DFT results

crystal & space group & system & method & remark & substitution energy [eV] \\
\hline
Mg$_3$Y$_4$Ga intermetallic & P4/mmm, tetragonal & In substitutional on Mg (In$_{\mathrm{Mg}}$) (next to 6 Mg and 8 Y), 1/12 substitution & r²SCAN & - & -1.28 \\
lanthanum platinum copper germanide La$_2$PtCuGe$_4$ & C2, monoclinic & K substitutional on La (K$_{\mathrm{La}}$) (next to 4 Cu, 10 Ge and 1 Pt), 1/8 substitution & HSE & - & 3.10 \\
lanthanum silver cadmium phosphide LaAgCdP$_2$ & P3m1, trigonal & Mg substitutional on Ag (Mg$_{\mathrm{Ag}}$), 1/9 substitution & r²SCAN & doubtful & -0.57 \\
rubidium thallium indium chloride RbTlIn$_2$Cl$_4$ & P2/m, monoclinic & Na substitutional on Rb (Na$_{\mathrm{Rb}}$), 1/4 substitution & BEEF-vdW & - & 0.45 \\